{"compound": "Sr2Ca2Bi2O", "space_group": "I4/mmm", "method": "r2SCAN meta-GGA", "shear modulus [GPa]": 32, "Young's modulus [GPa]": 78}
{"compound": "monoclinic Ge3AsP2", "space_group": "No. 12", "method": "r2SCAN+rVV10", "density [g/cm³]": 4.41, "energy above competing phases [meV/atom]": 1, "cohesive energy [eV/atom]": 3.75}
{"compound": "cubic TlCdZr6", "space_group": "No. 225", "method": "r2SCAN meta-GGA", "magnetic moment [μB/atom]": 0.00}
{"compound": "rhombohedral PrGeO (0001) surface", "space_group": "No. 166", "method": "r2SCAN meta-GGA", "surface energy [J/m2]": 1.02}
{"compound": "zircon gadolinium vanadate", "method": "r2SCAN+U", "magnetisation [T]": 0.00, "lead of parallel spins over the best other order [meV per magnetic atom]": -1}
{"compound": "orthorhombic zirconium molybdate", "space_group": "No. 31", "system": "element: O, site: O4", "method": "BSE on r2SCAN", "depth of the O K edge's first peak under the conduction band by the Bethe-Salpeter equation [eV]": 2.7, "linear dichroism of the O K edge [Mb]": 3.73}
{"compound": "monoclinic MgNa2SiO4 (10-2) surface", "space_group": "No. 7", "method": "r2SCAN meta-GGA", "surface energy [J/m2]": 1.02}
{"compound": "monoclinic NiCu2SiO5", "space_group": "No. 12", "system": "temperature: 300, grain: 1", "method": "Boltzmann equation in r2SCAN+U", "mean width of the phonons, as a share of their frequency, at 300 K by the Boltzmann equation in r2SCAN+U [%]": 2.27, "share of the lattice thermal conductivity that is tunnelling between modes at 300 K by the Boltzmann equation in r2SCAN+U [%]": 5.46}
{"compound": "trigonal GaBiTeO6", "space_group": "No. 149", "system": "temperature: 300, mass of: Bi, mass: 40.0", "method": "Boltzmann equation in the hybrid HSE06, with Bi's mass set to 40", "share of the lattice thermal conductivity that is tunnelling between modes at 300 K by the Boltzmann equation in HSE06, with one element's mass changed [%]": 4.95, "share of the heat-carrying phonons' scattering that is by four-phonon collisions at 300 K by the Boltzmann equation in HSE06, with one element's mass changed [%]": 4.9, "free path beyond which half of the heat is carried at 300 K by the Boltzmann equation in HSE06, with one element's mass changed [nm]": 23.3, "lattice thermal conductivity along a at 300 K by the Boltzmann equation in HSE06, with one element's mass changed [W/(m K)]": 7.27, "lattice thermal conductivity along b at 300 K by the Boltzmann equation in HSE06, with one element's mass changed [W/(m K)]": 7.27, "lattice thermal conductivity along c at 300 K by the Boltzmann equation in HSE06, with one element's mass changed [W/(m K)]": 5.53}
{"compound": "tetragonal Ac4GeSe3", "space_group": "No. 139", "method": "r2SCAN meta-GGA", "volume [Å³/atom]": 32.6}
{"compound": "orthorhombic SiSeS (011) surface", "space_group": "No. 46", "method": "r2SCAN+rVV10", "surface energy [J/m2]": 0.11}
{"compound": "monoclinic Zn2HgTe3", "space_group": "No. 9", "system": "temperature: 300, grain: 20, mass of: Hg, mass: 24.3", "method": "Boltzmann equation in r2SCAN+rVV10, with Hg's mass set to 24.3", "mean lattice thermal conductivity at 300 K by the Boltzmann equation in r2SCAN, with one element's mass changed [W/(m K)]": 5.24, "lattice thermal conductivity in its best direction at 300 K by the Boltzmann equation in r2SCAN, with one element's mass changed [W/(m K)]": 5.56, "lattice thermal conductivity in its worst direction at 300 K by the Boltzmann equation in r2SCAN, with one element's mass changed [W/(m K)]": 4.95, "ratio of the best direction's lattice thermal conductivity to the worst's at 300 K by the Boltzmann equation in r2SCAN, with one element's mass changed": 1.12, "mean lattice thermal conductivity with one isotope of each element at 300 K by the Boltzmann equation in r2SCAN, with one element's mass changed [W/(m K)]": 5.30, "mean width of the phonons, as a share of their frequency, at 300 K by the Boltzmann equation in r2SCAN, with one element's mass changed [%]": 1.93}
{"compound": "rhombohedral ScBiS2", "space_group": "No. 166", "method": "r2SCAN+rVV10", "bulk modulus [GPa]": 68}
{"compound": "trigonal AlGeTe3", "space_group": "No. 162", "method": "r2SCAN with independent particles and HSE06's gap, at long wavelengths", "long-wave birefringence by independent particles": 0.570, "long-wave refractive index by independent particles": 3.40}
{"compound": "orthorhombic ZnZr3S", "space_group": "No. 63", "method": "linear response in PBEsol", "electron-phonon coupling λ": 0.66}
{"compound": "rutile SnO2", "space_group": "P42/mnm", "method": "r2SCAN with the gap of HSE06, with independent particles", "highest principal long-wave refractive index": 1.98, "energy of the single oscillator that stands for its dispersion [eV]": 10.0}